Simulation summary

MgRuCuSi (F-43m) was studied in SCAN, where its ΔE_f equals -0.20 eV per atom. Hg3 Mg2 Te8 Zn3 (#156) was studied in DFT-HSE06, where its computed min. direct gap equals 0.915 eV and its reciprocal of the direction-averaged inverse hole effective mass equals 0.249 m₀.